{"formula": "PbPdBr6", "sg": "R-3", "xc": "HSE06 hybrid DFT", "calculated VBM–CBM gap [eV]": 1.20}
{"formula": "La₂Na₂Se₅Sn", "sg": "No. 12", "xc": "r2SCAN+rVV10", "calculated VBM–CBM gap [eV]": 0.60}
{"formula": "Cl₂PdSe₆", "sg": "No. 14", "xc": "DD-r2SCANH with spin-orbit coupling", "calculated VBM–CBM gap [eV]": 2.06}
{"formula": "BiKO₅Pb₃", "sg": "No. 129", "xc": "HSE06 hybrid DFT", "calculated VBM–CBM gap [eV]": 1.50}
{"formula": "BOsP₅", "sg": "No. 7", "xc": "HSE06 hybrid DFT", "calculated VBM–CBM gap [eV]": 1.59}
{"formula": "Li₂MgO₄Si", "sg": "No. 121", "xc": "r2SCAN+U", "calculated VBM–CBM gap [eV]": 5.57}
{"formula": "CuLiTe", "sg": "No. 216", "xc": "HSE06 hybrid DFT", "calculated VBM–CBM gap [eV]": 2.25}
{"formula": "Lu2PH3", "sg": "P-3m1", "xc": "r2SCAN meta-GGA", "calculated VBM–CBM gap [eV]": 0.48}